| formula | symmetry | case | functional | remark | kinetic energy fraction of the mode localized on a C neighbor at 1.48 Å from the defect F | kinetic energy fraction of the mode localized on a C neighbor at 1.66 Å from the defect B | mode KE fraction on one C at 1.71 Å from defect B (higher of 2 values) | kinetic energy distribution (KED) fraction for the B atom in the defect | squared amplitude of the normalised mass-weighted eigenvector on a C atom 1.71 Å from the defect B, smaller of 2 such values | kinetic energy distribution (KED) fraction for the F atom in the defect |
|---|---|---|---|---|---|---|---|---|---|---|
| 4H-SiC | P6₃mc | B-F pair (B_Si–Fᵢ), 4H polytype, charge 0, Cs symmetry, local vibrational mode: the 3rd highest of 4, in a phonon gap | r2SCAN | the structure may be metastable in r2SCAN | 0.23 | 0.17 | 0.09 | 0.07 | 0.06 | 0.05 |